{"compound": "Rb2FeBr5", "space_group": "I4mm, tetragonal", "method": "r2SCAN+rVV10", "mass density [g/cm3]": 3.74, "cohesive energy Ec [eV per atom]": 3.11}
{"compound": "Na2BiAs", "space_group": "P21/c", "method": "r2SCAN+rVV10", "bulk modulus B [GPa]": 24}
{"compound": "HfMn5Rh6", "space_group": "C2/m", "method": "r2SCAN", "largest atomic magnetic moment [μ_B]": 3.87, "Js [T]": 1.49, "unsigned degree of spin polarisation at EF [%]": 55, "energy of the lowest non-ferromagnetic order relative to the ferromagnetic state [meV per magnetic atom]": 12}
{"compound": "Hf6CoIn", "space_group": "P4/mmm", "method": "r2SCAN", "volume per atom [Å³ per atom]": 20.6}
{"compound": "LuInF6", "space_group": "R-3, rhombohedral", "method": "r2SCAN+U", "energy relative to competing phases [meV per atom]": 39}
{"compound": "Y2MgPd2", "space_group": "P4/mbm, tetragonal", "method": "r2SCAN", "magnetic moment per atom [μB per atom]": 0.00}
{"compound": "NdMnReO6", "space_group": "P21, monoclinic", "method": "r2SCAN+U", "mass density [g/cm3]": 6.68, "energy relative to competing phases [meV per atom]": -14}
{"compound": "Fe2SiO4F", "space_group": "P-1", "method": "r2SCAN+U", "computed E_gap [eV]": 1.34}
{"compound": "KNa2CrF6", "space_group": "P4mm, tetragonal", "method": "r2SCAN+U", "mass density [g/cm3]": 3.02, "energy relative to competing phases [meV per atom]": 181}
{"compound": "SrRh3B", "space_group": "Pm-3m, cubic", "method": "PBE", "formation enthalpy [eV per atom]": -0.29}
{"compound": "Li3Y2P3", "space_group": "R-3m", "method": "r2SCAN", "formation enthalpy [eV per atom]": -1.34}
{"compound": "BiAsO4 (bismuth arsenate)", "space_group": "I41/a, tetragonal", "method": "DD-r2SCANH with spin-orbit coupling", "DD-r2SCANH minimum direct gap minus fundamental gap [eV]": 0.15}
{"compound": "Cs3TlTeS", "space_group": "P21/m, monoclinic", "method": "HSE06", "computed smallest direct band-gap energy Eg,dir [eV]": 2.64}
{"compound": "orthorhombic thallium iodide", "method": "PBE", "mass density [g/cm3]": 6.48, "energy relative to competing phases [meV per atom]": 23, "cohesive energy Ec [eV per atom]": 2.32, "measured": "density 7.1 g/cm³ (yellow rhombic), cohesive energy 2.1 eV per atom"}
{"compound": "Gd4N2S3", "space_group": "Pnnm", "method": "PBE", "formation enthalpy [eV per atom]": -1.90}
{"compound": "K2PdCl5", "space_group": "P4/mmm, tetragonal", "system": "ISPIN = 1", "method": "r2SCAN+rVV10", "mass density [g/cm3]": 2.80, "cohesive energy Ec [eV per atom]": 3.12}